According to rev-vdW-DF2 on r²SCAN+rVV10 geometries, the reaction Si-C + HBr → Si-Br + H-C of one molecule with one Si-C bond in a-SiC:H with 42 at.% H (modeled as Si40C44H60) (at one 1.92 Å bond picked as typical, with the attacked Si bonded to 4 C, and the leaving C to 2 H and 2 Si at angles of 103°, 109° and 120° to the bond) (remark: the same calculation in r2SCAN+rVV10 missed its lab check on reaction energies; the glass is a bond-switching model) has a reaction energy (from the free gas and the empty glass, negative if favourable) of 2.20 eV.

At the rev-vdW-DF2//r²SCAN+rVV10 level, the reaction WF5* → WF4* + F* (further dissociation; following WF6 → WF5* + F*; the grafted W is bonded to four Ta of the surface) on Ta(110) surface, no adsorbates or surface termination groups (1.23 nm² cell) (remark: not checked against measurements; its electronic state is in doubt; the starting surface has a lower form) shows a reaction energy of -0.99 eV and a reaction energy (to the product, at the best site found) of -1.11 eV.

At the rev-vdW-DF2 level, the reaction Al(CH3CH(CH2)CH3)2(acac)* → Al(CH3CH(CH2)CH3)2* + acac* on Al-terminated NiAl(100) (acac: acetylacetonate) (remark: this method puts whole depositions too far uphill) shows a reaction energy (each species adsorbed separately) of 0.18 eV.

At the PBE0-D3(BJ) on r²SCAN+rVV10 geometries level, the reaction Si-Si + HCl → Si-Cl + H-Si of one molecule with one Si-Si bond in H12Si108 model of a-Si:H with 10% H (at one 2.29 Å bond picked for a low transition state, with the attacked Si bonded to 4 Si, and the leaving Si to 4 Si at angles of 62°, 111° and 138° to the bond) (remark: the same calculation in r2SCAN+rVV10 missed its lab check on reaction energies; a learned potential made the glass; other bonds change too; some cells of the glass have a lower form; the attacked bond doesn't fully break) shows a reaction energy (from the free gas and the empty glass, negative if favourable) of -1.08 eV.